formula & method & remark & E(dimer) − 2E(monomer), per dimer [eV] \\
\hline
gaseous AlH3 & HSE06-D3(BJ)//r²SCAN+rVV10 & only r2SCAN+rVV10 has a lab check's verdict & -1.74 \\